Simulation summary

Task: estimate the r²SCAN result for a (110) slab of orthorhombic zinc diphosphide (ZnP₂) (Pna2₁) (top layer Zn, then ZnP₂).
Answer: position of filled surface states above the valence band edge 0.15 eV and mean in-plane tensile surface stress 0.0 N/m

Task: estimate the RPA+ on r2SCAN's orbitals result for vacancy-assisted diffusion of substitutional aluminum on hafnium sites in hafnium oxide (HfO₂) (polar orthorhombic, q = -5) (remark: The guest and the vacancy have formal charges of one sign, so they may repel, and be kept together only by the definition; this method missed its lab check).
Answer: energy barrier to migration along [0 0 1] 2.46 eV